First-principles data

Task: estimate the ωB97M-V//ωB97X-D3(BJ) result for gaseous W(CO)2(PH3) (name: dicarbonyl(phosphine)tungsten).
Answer: change in the anion's energy on relaxing from the neutral's geometry -0.05 eV

Q: What does r²SCAN give for a Ga atom (bonded to 5 O; 3.96 Å from the defect) at an O vacancy holding one H (charge +1; as H on metal; the missing O was bonded to 2 Ga and 1 Zn; nearest metals Ga at 1.9 Å, Ga at 2.0 Å, Ga at 3.2 Å, Ga at 3.3 Å and Zn at 3.5 Å) in amorphous Ga-Zn oxide (Ga:Zn = 5:1) (remark: such values missed their lab check; a learned potential made the glass)?
A: The quadrupole coupling C_Q of ⁷¹Ga is -10.7 MHz and the field-gradient asymmetry η is 0.37.

Q: What does HSE give for gallium-site osmium (Os_Ga) in monoclinic IGZO (InGaZnO4) (space group No. 10) (ordered-cation model, N↑ − N↓ equivalent to 2 μB at q = +1 and 3 μB at q = 0) (remark: a lower electronic state was found; such barriers missed their lab check, and real ones can be far lower)?
A: The classical capture barrier from the configuration-coordinate curves (electron capture at charge +1) is 0.21 eV and the classical capture barrier from the configuration-coordinate curves (hole capture at charge 0) is 0.66 eV.

Task: estimate the GGA-PBEsol result for vacancy-mediated chromium diffusion on the rhodium sublattice in face-centered cubic rhodium (path: the lowest for long-range travel) (remark: this method missed its lab check).
Answer: migration barrier at a hydrostatic volume change of +1.5% 1.561 eV, migration barrier at -1% strain under uniaxial stress along [100] in the most favourable orientation 1.607 eV and migration barrier at +1% strain under uniaxial stress along [100] in the most favourable orientation 1.529 eV

Task: estimate the GGA-PBEsol result for the band of the N-C stretch of CH2 bonded to C and N (mixed with the N-C stretch of CH3 bonded to N; skeletal bend at Hf bonded to five N; one mode per cell) at the reacting site after the step N-H* + Hf(NEtMe)4 → N-Hf(NEtMe)3* + HNEtMe on AlN(10-10), with one NH2 on each top Al and one H on each top N (0.9 nm² cell) (remark: not checked against measurements; the product may have lower forms; rough, from few k-points).
Answer: infrared intensity (per cell, summed over both in-plane directions) 52 km/mol

Q: What does r2SCAN-D4//ωB97X-D3(BJ) give for the gas-phase ion-pair formation e⁻ + GeCl(OMe) → Ge(OMe)⁺ + Cl⁻ + e⁻ (remark: not checked against measurements)?
A: The thermochemical threshold energy at 0 K is 7.33 eV.

Q: What does rev-vdW-DF2 give for BHI* → BH* + I* on Mo(321) (remark: not checked against measurements)?
A: The reaction energy (each species adsorbed separately) is -1.57 eV.

Task: estimate the r²SCAN result for silicon-site tin next to a vacant oxygen site (Sn_Si–Va_O) in alpha-quartz silica (q = 0).
Answer: Bader charge of Si (one atom 2.1 Å from the defect's centre) 2.69 e, Bader charge of O (mean over 3 atoms 2.3 Å from the defect's centre) -1.46 e, Bader charge of O (one atom 2.9 Å from the defect's centre) -1.61 e, Bader charge of O (mean over 2 atoms 3.0 Å from the defect's centre) -1.62 e, Bader charge of O (one atom 3.3 Å from the defect's centre) -1.62 e and Bader charge of Si (one atom 3.4 Å from the defect's centre) 3.22 e

Task: estimate the r²SCAN result for gallium-site silicon next to hydrogen in an interstitial position (Si_Ga–H_i) in α-gallium nitride (charge 0, Cs symmetry, local vibrational mode: the 8th highest of 11, mostly of atoms other than the defect's H and Si, in a phonon gap).
Answer: share of the mode's kinetic energy (on an N 1.82 Å from the defect's Si, the higher in share of 2 such) 0.44, share of the mode's kinetic energy (on an N 1.94 Å from the defect's Si) 0.20, share of the mode's kinetic energy (on an N 1.82 Å from the defect's Si, the lower in share of 2 such) 0.14 and share of the mode's kinetic energy (on the defect's Si) 0.05

Q: What does rev-vdW-DF2 give for the band of the Si-H stretch of SiH bonded to three Si (one mode per cell) at the reacting site after the step GeH4(g) → GeH3* + H* (at two neighbouring top atoms (bare Si and bare Si)) on (111)-oriented silicon with hydrogen surface termination outside the reaction site (in-plane cell area of 1.2 nm²) (remark: the product may have lower forms)?
A: The mean length of the stretching bonds is 1.508 Å.

Q: What does ωB97X-D3(BJ) give for gaseous BCl(OiPr) (name: chloro(isopropoxo)boron)?
A: The zero-point energy is 2.810 eV.

Task: estimate the ωB97X-D3(BJ) result for gaseous Rh(acac)(chd)⁻ (doublet, anion of: (acetylacetonato)(1,3-cyclohexadiene)rhodium).
Answer: largest O-Rh-chd angle 143 degrees

Q: What does rev-vdW-DF2//r2SCAN+rVV10 give for AlMe3 adsorbed on β-Si3N4(0001) with 6.0 OH and 6.0 NH per nm² (molecular adsorption, coverage 0.67 nm⁻²) (remark: not checked against measurements; counts from the monomer, though the vapour can be largely dimers; the surface is metastable, as it has a lower form)?
A: The adsorption energy (negative if bound) is -0.98 eV.

Q: What does HSE06 on r2SCAN geometries give for an O atom (bonded to 2 In, 1 Ga and 1 Zn; 3.40 Å from the defect) at an O vacancy holding one H (charge -1; as H on metal; the missing O was bonded to 1 In, 1 Ga and 1 Zn; nearest metals Ga at 2.1 Å, Zn at 2.3 Å, Zn at 3.1 Å, In at 3.4 Å and Zn at 3.5 Å) in amorphous In-Ga-Zn-O (In:Ga:Zn = 1:3:6) (remark: such values missed their lab check; a learned potential made the glass; it may ionize in a larger cell; metals trap two of the electrons, and in HSE06 such forms are almost never as stable as charge +1)?
A: The quadrupole coupling C_Q of ¹⁷O is 4.39 MHz.

Task: estimate the PBEsol on HSE06 geometries result for hafnium-site molybdenum (Mo_Hf) in m-hafnium oxide (charge +1, spin 1/2, about C1 symmetry, nucleus: Hf with 7 O at 2.04 to 2.28 Å, 3.4 Å from the atom with the most spin).
Answer: net spin on the atom (in its Voronoi cell) 0.007 electrons

Q: What does ωB97M-V//ωB97X-D3(BJ) give for the gas-phase dissociation CoCp(CO)(NH3)⁺ → Co(CO)(NH3) + Cp⁺ (remark: not checked against measurements; the double hybrid and the other functionals disagree)?
A: The dissociation energy at 0 K is 5.38 eV.

Q: What does LC-ωPBE-D3(BJ)/SMD//B3LYP-D4 give for the aqueous cleavage of the Hf-O bond of Hf(OH)3-OZr(OH)3 (a cluster model of doped or mixed HfO2) by HF with H3O⁺ (3 further explicit waters, etchant at 1 mol/L, its parts already together, a path on which the metal first binds the new group) (remark: this method missed its lab check; the change with temperature is unreliable; another path, with a much lower barrier, may be taken instead; the metal has fewer neighbors than in many solids, so may react far more easily than its film; the metal may hold too few waters; ωB97M-V's barriers on metals are below measured ones; forms with a further bridge, which can be much lower, were left out)?
A: The log10 of the Eyring rate per bond in s⁻¹ (80 °C, 1 mol/L of preassociated etchant) is 1.9.

Task: estimate the r2SCAN-D4//ωB97X-D3(BJ) result for gaseous TaCl4(NHtBu) (name: (tert-butylamido)tetrachlorotantalum) (remark: not checked against measurements).
Answer: vertical ionization energy 9.38 eV, vertical electron affinity 1.61 eV, adiabatic electron affinity 1.97 eV and anion vertical detachment energy 2.29 eV

Task: estimate the GGA-PBEsol result for Ga-substituted Al0.67Sc0.33N in the rocksalt structure (Ga cation-site fraction 16.7%) (fully relaxed, single Al24Sc16Ga8N48 SQS).
Answer: lattice constant a 4.238 Å

Task: estimate the HSE06 ΔSCF on r2SCAN+rVV10 geometries result for a Ti atom (bonded to 4 Br) of gaseous titanium tetrabromide (TiBr4) (free molecule) (remark: less sure for a transition metal in a compound).
Answer: core-level Ti 2p3/2 binding-energy shift (relative to Ti bonded to 4 Cl in gaseous TiCl4) -0.87 eV

Task: estimate the harmonic transition-state theory on r2SCAN+rVV10//rev-vdW-DF2 result for the reaction Al(C2H5)3* → Al(C2H5)2* + C2H5* on Al/Ni-terminated NiAl(110) precovered with 3.0 (Cp) per nm² (1.64 nm² cell) (remark: the same calculation in rev-vdW-DF2 missed its lab check on clean surfaces' barriers; may be too fast, as any rise to the separated fragments isn't counted).
Answer: log10 of the forward rate constant in s⁻¹ (200 °C) -5.1, log10 of the forward rate constant in s⁻¹ (300 °C) -2.4, log10 of the forward rate constant in s⁻¹ (400 °C) -0.5 and log10 of the reaction probability per collision from the gas (300 °C, if the layer doesn't block it) -11.7

Task: estimate the harmonic transition-state theory on rev-vdW-DF2 result for the reaction CH2CH* → CH2C* + H* on Si-terminated ZrSi2(021) (axes c < a < b) (remark: this method missed its lab check on barriers).
Answer: log10 of the forward rate constant in s⁻¹ (200 °C) 5.1, log10 of the forward rate constant in s⁻¹ (300 °C) 6.5, log10 of the forward rate constant in s⁻¹ (400 °C) 7.4 and log10 of the backward rate constant in s⁻¹ (300 °C, per site at unit coverages) 7.9

Q: What does r²SCAN give for the near-interfacial In_Si defect with H incorporated in SiO2-on-Si(001) (located in Si, interface 1 at a distance of 3.6 Å) (remark: one site in one model; not checked against measurements)?
A: The binding energy (positive if bound) relative to a free H atom (charge 0 before and after) is 2.35 eV, the binding energy (positive if bound) relative to a free H atom (Fermi level at the VBM of Si) is 2.35 eV, the binding energy (positive if bound) relative to a free H atom (Fermi level at mid-gap of Si) is 2.10 eV and the binding energy (positive if bound) relative to a free H atom (Fermi level at the CBM of Si) is 1.72 eV.

Q: What does scalar-relativistic r2SCAN give for an isolated neutral Na–Ag atom pair (lowest-lying state found, unrestricted orbitals)?
A: The net number of unpaired spins (2.2 Å apart) is 0.00.